First-principles data

Task: estimate the DFT (LDA) result for the C_i^{0} defect in Ni7 Si1 (Fm-3m, No. 225) (32-atom supercell, Ni-rich conditions) (remark: doubtful: it includes the strain energy of another functional's geometry).
Answer: defect formation energy 1.0 eV

Q: What does DFT (LDA) give for the C_i^{0} defect in Hf1 Rh6 Sb1 (P4/mmm, No. 123) (32-atom supercell, elemental reference states) (remark: doubtful: it includes the strain energy of another functional's geometry)?
A: The defect formation energy is -0.6 eV.